At the r2SCAN+rVV10 level, the etch step (*Si)GeF3 + H2O(g) → *SiH + GeF3(OH)(g) (H2O breaking the last Ge-Si back bond) on Si(111), with one H on each top Si atom (1.15 nm² cell) shows a length of the new Si-H bond in the product of 1.49 Å.